First-principles data

[r2SCAN] hexagonal CuGa3Mg3Pd2 in P-62m, hexagonal: formation energy = -0.45 eV/atom
[PBEsol] orthorhombic AlGa4In2P7 in Imm2, orthorhombic: volume = 21.6 Å³/atom
[PBEsol] tetragonal LuO8ScV2 in I-4, tetragonal (remark: doubtful): electron effective mass = 2.69 m_e
[PET-OMat-S (machine-learned potential)] cubic AuCuEr2 in Fm-3m, cubic: volume = 21.5 Å³/atom
[PBEsol] triclinic AsAuS2 in P-1, triclinic: hole mass (harmonic mean over directions) = 0.412 m_e, shear modulus (Hill average) = 10.63 GPa, Young's modulus (Hill average) = 27.80 GPa, highest zone-centre vibration of the computed cell = 410.1 cm⁻¹, Poisson's ratio (Hill average) = 0.308, longitudinal speed of sound in a polycrystal = 2.528 km/s
[PBEsol] tetragonal Br3Cs2IPb in I4mm, tetragonal: mean electronic relative permittivity = 3.909, long-wavelength refractive index (mean over directions) = 1.977
[rVV10] Zr4S5Te3 in P3m1: volume = 26.3 Å³/atom
[PET-OMAD-S (machine-learned potential)] orthorhombic CaMg2Se3 in Immm, orthorhombic: bulk modulus = 59 GPa
[HSE06] cubic AlCoCuTi in F-43m, cubic, at the lattice parameters of TiIrCoAl (remark: without LO-TO splitting): highest zone-center phonon = 296 cm-1
[PET-OMAD-S (machine-learned potential)] monoclinic Ge4MnTi7 in C2/m, monoclinic, biaxial ε_∥ = +1.6%, (001) plane: volume = 15.5 Å³/atom
[r2SCAN] Al2PSb in R3m, at 4 GPa (remark: doubtful: two programs disagree under PBEsol): mean lattice thermal conductivity at 300 K = 41.87 W/(m K), lattice thermal conductivity along the c axis at 300 K = 33.58 W/(m K), mean lattice thermal conductivity at 300 K with a single isotope of each element = 42.85 W/(m K)
[TM] orthorhombic GaMg2Si in Amm2, orthorhombic (remark: doubtful: the cell isn't fully relaxed): volume = 18.7 Å³/atom
[PBEsol] tetragonal GeNi2SiTi2 in P4mm, tetragonal: formation energy = -0.77 eV/atom
[r2SCAN] rhombohedral GeSSc2Te3 in R3m, rhombohedral, biaxial ε_∥ = +1%, (0001) plane: density of states within about 0.2 eV of the Fermi level = 0.251 states/eV per atom
[PBEsol] hexagonal Cu2PdSn2 in P-6m2, hexagonal (remark: without LO-TO splitting): highest zone-center phonon = 231 cm-1
[PBEsol] CoAuAg2 in R3m, on the lattice of PtAuAg2: mean distance to the nearest neighbour = 2.747 Å, mean distance from the Co site to its 12 nearest neighbours = 2.771 Å
[LDA] SiGeN2O in P1 (remark: doubtful: it includes the strain energy of another functional's geometry): formation energy = -1.31 eV/atom
[PET-OMAD-S (machine-learned potential)] MgHfIr2 in Fm-3m: volume = 15.8 Å³/atom
[PBEsol+D3(BJ)] orthorhombic Li2PbS3 in Imm2, orthorhombic, at the lattice parameters of Li2SnS3: computed band gap = 0.98 eV
[r2SCAN] trigonal Br6CsInSr in P312, trigonal, at the lattice parameters of CsSrInCl6: mean distance to the nearest neighbour = 2.781 Å, mean distance from the Br site to its first shell of neighbours = 2.671 Å
[HSE06] tetragonal InN4Sc2Y in P4mm, tetragonal, biaxial ε_∥ = +2.25%, (001) plane: computed band gap = 1.48 eV
[PBEsol] hexagonal GePd2, biaxial ε_∥ = -3%, (0001) plane (remark: without LO-TO splitting): highest zone-center phonon = 262 cm-1
[LDA] trigonal CGeSi in P3m1, trigonal, under 6 GPa: volume = 12.9 Å³/atom
[rVV10] monoclinic Au2C2N2OS in Pm, monoclinic: shear modulus (Hill average) = 5.09 GPa, Young's modulus (Hill average) = 13.88 GPa, Poisson's ratio (Hill average) = 0.364
[PBEsol] KGaTe2 in I4/mcm: elastic Debye temperature = 170.0 K
[PBEsol] cubic AlFeNiTa in F-43m, cubic: volume = 12.9 Å³/atom
[r2SCAN] Mn3Pt in Pm-3m, +1% biaxial strain in the (110) plane: magnetic moment = 2.83 μB/atom
[MACE-MPA-0 (machine-learned potential)] tetragonal AgBHg2Se4 in I-4, tetragonal, biaxial ε_∥ = +0.8%, (001) plane (remark: without LO-TO splitting): highest zone-center phonon = 473 cm-1
[r2SCAN] tetragonal AlTa8 in I4/mmm, tetragonal, biaxial ε_∥ = +0.5%, (001) plane: strain normal to the (001) plane = -0.658 %
[r2SCAN] trigonal EuLaPd2Sb2 in P-3m1, trigonal (remark: without LO-TO splitting): highest zone-center phonon = 192 cm-1
[PBEsol] cubic HRb3Te in Pm-3m, cubic: computed band gap = 2.65 eV
[MACE-MPA-0 (machine-learned potential)] tetragonal Al3MnRh2 in P4/mmm, tetragonal: shear modulus (Hill average) = 89.45 GPa, Young's modulus (Hill average) = 220.4 GPa, elastic constant C11 = 247.9 GPa, elastic constant C12 = 99.64 GPa, elastic constant C13 = 97.03 GPa, elastic constant C33 = 172.2 GPa